Computed values

When Ac₄CoCl₅(100) surface (Immm, #71) (4.0 Å film) is calculated with PBEsol, the work function is 2.53 eV.
When an isolated sheet of titanium dichloride (C2/m, #12) (1 layer) is calculated with EV93, the EA is 3.93 eV.
When PbCl₃ (Fm-3m, #225) is calculated with HSE06, the calculated band gap is 1.05 eV.
When the (001) surface of CaNiGa2 (Cmcm) (10.3 Å film) is calculated with HSE06, the work function is 4.04 eV.